DFT results

We ran rev-vdW-DF2 on the Br adatom on Ru(0001) with 1 ML of fcc-site H (coverage 0.99 per nm²) (remark: a bond of the surface opens) and found that its shortest bond from adsorbate Br to surface Ru is 2.63 Å.